DFT (PBEsol) predicts that the (11-20) surface of NaSnN in P63mc (6.6 Å film) has a computed E_gap of 0.78 eV.
r2SCAN meta-GGA predicts that Pt2GeSi(100) in Pmn21, no. 31 (3.6 Å film) has a computed E_gap of 0.00 eV.
HSE06@PBE gives ZrNa4CO6(100) in C2, no. 5 (4.7 Å film) a computed E_gap of 3.93 eV.
DFT (PBEsol) predicts that Sn2La in Cmmm, no. 65 has a computed E_gap of 0.00 eV.